Simulation summary

[r2SCAN] ZrNb2Ti3Ge2Si (Amm2): density = 6.541 g/cm³, mean distance to the nearest neighbour = 2.616 Å, lattice constant a = 3.659 Å, lattice constant b = 11.98 Å, lattice constant c = 6.878 Å, mean distance from Zr to its 11 nearest neighbours = 2.939 Å
[HSEsol] TaRuRh2 (Cmcm): theoretical band gap = 0.00 eV
[PBEsol] NiAl7 (Fm-3m), Al-site Sn (next to 12 Al), substitution level 1/28: density of states within about 0.4 eV of the Fermi level = 0.427 states/eV per atom
[vdW-DF-C09] Ba6RhSb2 (P31m), neutral interstitial N atom, 27-atom simulation cell: density of states within about 0.4 eV of the Fermi level = 0.706 states/eV per atom
[r²SCAN+SOC] PtPd3Ni4Si8 (Pm), neutral Si-site vacancy (site 5 of 6), 32-atom simulation cell: density of states within about 0.4 eV of the Fermi level = 0.249 states/eV per atom
[r²SCAN-L] TaIr3Al2 (P4/mmm), Al-site In, substitution level 1/8: density of states within about 0.4 eV of the Fermi level = 0.313 states/eV per atom
[PET-OMat-S (machine-learned potential)] PtNi3Si5 (P3m1), Ni-site Co (next to 1 Pt and 7 Si), substitution level 1/12: substitution energy = -0.10 eV
[HSE06+D3(BJ)] PoSbBr (P3m1), 2D slab, 2 layers thick (remark: doubtful): electron affinity = 6.30 eV
[DD-r²SCANH] SnPbHgO2Cl2 (Cm): theoretical band gap = 3.33 eV
[PBEsol] AuGaSe2 (I-42m): bulk modulus = 30 GPa
[r²SCAN+D3(BJ)] Cu2Sb2Se5 (C2/m), 2D slab, 2 layers thick: cleavage energy = 0.39 J/m2
[r2SCAN] Ru2Al3 (I4/mmm), Ru-site Na, substitution level 1/10: lattice constant a = 3.097 Å, lattice constant c = 14.47 Å, mean distance from the doped site to its 14 nearest neighbours = 2.870 Å, change in volume per atom = 2.721 %
[MS1] Mo, substitutional Ag dopant, substitution level 1/32 (remark: doubtful: it includes the strain energy of another functional's geometry): substitution energy = 1.70 eV
[TM] Bi2Sb4Se9 (P-1) (remark: doubtful: it includes the strain energy of another functional's geometry): energy of mixing from Bi2Se3 and Sb2Se3 in the R-3m structure = -1.108 meV/atom
[HSE06] antifluorite Mg2Ge (Fm-3m): theoretical widest gap near the Fermi level = 0.529 eV, theoretical gap between filled and empty levels = 0.529 eV; vs experiment: band gap 0.54 eV (antifluorite, 298 K, indirect)
[MVS] Re2SSeTe2, S-site Po in a sheet, substitution level 1/6 (remark: doubtful): electron affinity = 4.28 eV
[PBEsol] Ca3Mg2Ga4 (C2/m), (010) surface, 9.0 Å film: surface energy = 0.84 J/m2
[v2-sregTM] TaSn2PtSe8 (Pm), neutral Se-site vacancy (site 2 of 8), 36-atom simulation cell (remark: doubtful: the average over energy may be far from the value at the Fermi level itself, and can even change the other way): density of states within about 0.4 eV of the Fermi level = 0.257 states/eV per atom
[r2SCAN] MgCdZnO3 (P-4m2), neutral O-site vacancy (next to 2 Cd and 2 Zn), 48-atom cell, chemical potentials of the pure elements: defect formation energy = 3.14 eV
[PBEsol] CaO2(010) (C2/c), 7.1-Å-thick slab: ionization energy = 4.19 eV
[r2SCAN] IrCuZnGa(100) (I-4m2), 9.5-Å-thick slab: density of states within about 0.2 eV of the Fermi level = 0.321 states/eV per atom
[r²SCAN+rVV10] Co4PdSe8 (I-4m2), Zn substituting for Co, 1 in 8 (remark: doubtful: it includes the strain energy of another functional's geometry): substitution energy = 0.52 eV
[evGW0@r²SCAN] SbSeCl (P3m1), sheet, 1 layer: theoretical smallest direct gap = 3.251 eV
[r2SCAN] K2NaInBr4 (P2/m), neutral K-site vacancy (site 2 of 2), 32-atom simulation cell: theoretical widest gap near the Fermi level = 3.113 eV, theoretical gap between filled and empty levels = 0.000 eV
[r2SCAN] Ra2GeO4(001) (I4/mmm), 13.3-Å-thick slab: ionization energy = 2.81 eV
[HSE06] Ba2CaWO6(110) (Fm-3m), 11.8-Å-thick slab: electron affinity = 2.02 eV
[HSE06] Pd7BiTe2 (I4/mmm), (100) surface, 8.7 Å film: work function = 4.67 eV
[r2SCAN] RuAsSe(001) (P21/c), 14.1-Å-thick slab: mean distance to the nearest neighbour = 2.394 Å, distance between the film's outermost nuclei = 12.28 Å, shortest distance between two atoms = 2.293 Å
[HSE06] SrMgHfPt2(100) (I-4m2), 6.5-Å-thick slab: density of states within about 0.2 eV of the Fermi level = 0.350 states/eV per atom
[r2SCAN] Ta2AlC MAX phase (P63/mmc), Au substituting for Al, 1 in 8: lattice constant a = 3.080 Å, lattice constant c = 14.00 Å, mean distance from the doped site to its 12 nearest neighbours = 2.983 Å, change in volume per atom = 0.701 %
[PBEsol] IrAlF6 (R-3), neutral F-site vacancy, 32-atom cell, chemical potentials of the pure elements: defect formation energy = 4.83 eV
[TM] MoAs2 (Cmc21), neutral Mo-site vacancy, As-rich case, periodic cell with 36 atoms (remark: doubtful: it includes the strain energy of another functional's geometry): defect formation energy = 1.40 eV